formula & space group & system & theory & result \\
\hline
GaTaO4 & #65 & +3% [100] uniaxial strain, lateral dimensions fixed & DFT-r2SCAN & average distance from each atom to its closest neighbor 2.004 angstrom; shortest Ta nearest-neighbour distance 1.993 angstrom; distance from Ta to its farthest first-shell neighbor 2.015 angstrom \\
Y3TiN4 & #65 & cell parameters taken from Y3ZrN4 & DFT-r2SCAN & average distance from each atom to its closest neighbor 2.345 angstrom; ⟨d_NN⟩ (Ti site, 6-fold coordination) 2.302 angstrom \\
TbRu2B2 & #139 & cell parameters taken from TbFe2B2 & DFT-PBEsol & average distance from each atom to its closest neighbor 2.189 angstrom; ⟨d_NN⟩ (Ru site, 4-fold coordination) 2.226 angstrom \\
GaAl3As3Sb & #156 & +2.4% (0001) biaxial strain, out-of-plane dimension fixed & DFT-HSE06 & average distance from each atom to its closest neighbor 2.514 angstrom; shortest Sb nearest-neighbour distance 2.621 angstrom; distance from Sb to its farthest first-shell neighbor 2.687 angstrom \\
2H-NbS2 & P63/mmc & +6.75% shear strain between [1-100] and [0001] & r2SCAN+D3(BJ) & average distance from each atom to its closest neighbor 2.466 angstrom; shortest S nearest-neighbour distance 2.464 angstrom; distance from S to its farthest first-shell neighbor 2.476 angstrom \\
Sc2HfInC & #123 & +1.5% [110] uniaxial strain, lateral dimensions fixed & DFT-r2SCAN & average distance from each atom to its closest neighbor 2.453 angstrom; shortest In nearest-neighbour distance 3.198 angstrom; distance from In to its farthest first-shell neighbor 3.246 angstrom \\
BeCdGe2P4 & #82 & cell parameters taken from BeCdSi2P4 & DFT-r2SCAN & average distance from each atom to its closest neighbor 2.241 angstrom; ⟨d_NN⟩ (Ge site, 4-fold coordination) 2.304 angstrom \\
AgInSe2 & P-4m2 & on the lattice of AgGaSe2 & DFT-r2SCAN & average distance from each atom to its closest neighbor 2.533 angstrom; ⟨d_NN⟩ (In site, 4-fold coordination) 2.530 angstrom \\
Nb2GaC MAX phase & - & +2.4% (10-10) biaxial strain, out-of-plane dimension fixed & DFT-r2SCAN & average distance from each atom to its closest neighbor 2.367 angstrom; shortest Nb nearest-neighbour distance 2.191 angstrom; distance from Nb to its farthest first-shell neighbor 2.214 angstrom \\
YRhSe & #216 & cell parameters taken from YRhTe & DFT-r2SCAN & average distance from each atom to its closest neighbor 2.816 angstrom; ⟨d_NN⟩ (Se site, 4-fold coordination) 2.816 angstrom \\
Rb2PbSe2O8 & #166 & cell parameters taken from K2PbSe2O8 & DFT-r2SCAN & average distance from each atom to its closest neighbor 1.869 angstrom; ⟨d_NN⟩ (Rb site, 10-fold coordination) 2.910 angstrom \\
YScAg4 & #12 & +1.5% (010) biaxial strain, out-of-plane dimension fixed & DFT-r2SCAN & average distance from each atom to its closest neighbor 2.949 angstrom; shortest Y nearest-neighbour distance 3.059 angstrom; distance from Y to its farthest first-shell neighbor 3.076 angstrom \\
VCo3Al2 & #123 & cell parameters taken from ZrCo3Al2 & DFT-r2SCAN & average distance from each atom to its closest neighbor 2.533 angstrom; ⟨d_NN⟩ (V site, 14-fold coordination) 2.706 angstrom \\
Zr2VB4 & #71 & +2.4% (001) biaxial strain, out-of-plane dimension fixed & DFT-r2SCAN & average distance from each atom to its closest neighbor 2.062 angstrom; shortest B nearest-neighbour distance 1.733 angstrom; distance from B to its farthest first-shell neighbor 1.811 angstrom \\
ZnPbAs2 & #160 & cell parameters taken from ZnSnAs2 & DFT-r2SCAN & average distance from each atom to its closest neighbor 2.502 angstrom; ⟨d_NN⟩ (Pb site, 4-fold coordination) 2.688 angstrom \\
Au2Ga2Te3Se & #5 & -3.6% (001) biaxial strain, out-of-plane dimension fixed & DFT-r2SCAN & average distance from each atom to its closest neighbor 2.508 angstrom; shortest Te nearest-neighbour distance 2.570 angstrom; distance from Te to its farthest first-shell neighbor 2.693 angstrom \\